Calculated properties

hexagonal V3N (No. 182), in the Co3N lattice; PBEsol; min. optical phonon freq. at Γ (imag. as negative) 32.33 cm^-1
AlB2-type BaGa2; SevenNet-0 (machine-learned potential); min. optical phonon freq. at Γ (imag. as negative) 51.42 cm^-1
monoclinic RuAsTe (No. 14), under +5.4% shear between [100] and [010]; MACE-MPA-0 (machine-learned potential); min. optical phonon freq. at Γ (imag. as negative) 87.28 cm^-1
cubic Mn2CoIn (No. 216); PBEsol (remark: not the ground state); min. optical phonon freq. at Γ (imag. as negative) 155.7 cm^-1
NbGa (Cmcm); HSE06; min. optical phonon freq. at Γ (imag. as negative) 90.26 cm^-1
LuHfNO2 (I212121); MACE-MPA-0 (machine-learned potential); min. optical phonon freq. at Γ (imag. as negative) 39.05 cm^-1
Sc2Ru3Pt (R-3m); HSE06; min. optical phonon freq. at Γ (imag. as negative) 82.14 cm^-1
trigonal VTi2SiC4 (No. 156); r2SCAN; min. optical phonon freq. at Γ (imag. as negative) 97.42 cm^-1
CoAl7 (Fm-3m); SOGGA; min. optical phonon freq. at Γ (imag. as negative) 95.74 cm^-1
trigonal HfTiSnO6 (No. 149), at p = 3 GPa; PBEsol; min. optical phonon freq. at Γ (imag. as negative) 63.47 cm^-1; mean clamped-ion dielectric constant 5.594; polarization-averaged long-wavelength refractive index 2.365; birefringence (n_e − n_o) -0.225
rutile vanadium dioxide (No. 136), uniaxially strained by +1% along [110]; PET-OMat-S (machine-learned potential); min. optical phonon freq. at Γ (imag. as negative) 172.0 cm^-1
InSe (C2/m), -3% uniaxial strain along [001]; vdW-DF2; min. optical phonon freq. at Γ (imag. as negative) 50.33 cm^-1
rhombohedral Mg2Zn3Se4Te (No. 160); PBEsol; min. optical phonon freq. at Γ (imag. as negative) 24.49 cm^-1
Na2Ca2SbBi (P4mm); HSE06; min. optical phonon freq. at Γ (imag. as negative) -46.10 cm^-1
tetragonal Ag2CdI4 (silver cadmium iodide) (No. 121), +2.4% isotropic strain within the (100) plane; PBEsol; min. optical phonon freq. at Γ (imag. as negative) 30.07 cm^-1; mean clamped-ion dielectric constant 5.013; polarization-averaged long-wavelength refractive index 2.239
hexagonal Nb4AuZnC2 (No. 187); PBEsol; min. optical phonon freq. at Γ (imag. as negative) 63.96 cm^-1; phonon contribution to the basal-plane electrical resistivity at 300 K 32.70 micro-ohm cm; phonon contribution to the c-axis resistivity at 300 K 54.38 micro-ohm cm; electron-phonon coupling strength λ 0.636; electronic mean free path at T = 300 K 4.599 nm